First-principles data

| Compound | System | Functional | Remark | Mean electron affinity χ of the two faces, referenced to the bulk conduction band minimum [eV] |
|---|---|---|---|---|
| unsupported 5-cation-layer ZrO$_{2}$ ($\bar{1}$11) slab cleaved from the monoclinic P21/c phase | with 1 × (3 O replaced by 2 N) on each face per 44 Å² cell | r2SCAN+rVV10 | not checked against measurements; the k-mesh can miss a band edge | 2.12 |
| free-standing Hf$_{0.5}$Zr$_{0.5}$O$_{2}$ slab (parent phase: tetragonal P42/nmc, orientation: (100), cation layers: 5) | indexed on a 3.6 × 3.6 × 5.2 Å cell, Hf and Zr in alternate planes, bare | r2SCAN+rVV10 | not checked against measurements; the k-mesh can miss a band edge | 1.40 |
| freestanding HfO$_{2}$ membrane with (010) faces and 8 cation layers, derived from the antipolar orthorhombic Pbca polymorph | indexed on a 10.0 × 5.2 × 5.0 Å cell, bare | r2SCAN+rVV10 | not checked against measurements; the k-mesh can miss a band edge | 4.38 |